Task: estimate the r2SCAN result for Ag<sub>2</sub>InBSe<sub>4</sub> [I-4, no. 82].
Answer: dominant Raman mode frequency 172 cm-1, integrated intensity of the strongest Raman line as a percentage of the total 40, Raman efficiency of the strongest peak 6300 ×10⁻⁹ per cm per sr, Raman scattering efficiency dS/dΩ summed over all modes 16000 ×10⁻⁹ per cm per sr and directionally averaged high-frequency permittivity 8.19